Computed values

With HSE06 hybrid DFT, we obtain for a selenium–vacancy defect pair (Se_Si–v_Si) in diamond cubic Si (charge -1, spin 1/2, about Cs symmetry, nucleus: Si with 3 Si at 2.36 to 2.43 Å, with the most spin, mean of 2 alike) (remark: sensitive to the k-mesh) a net spin on the atom (in its Voronoi cell) of 0.245 electrons, a net s spin on the atom (in its PAW sphere) of 0.054 electrons and a net p spin on the atom (in its PAW sphere) of 0.068 electrons.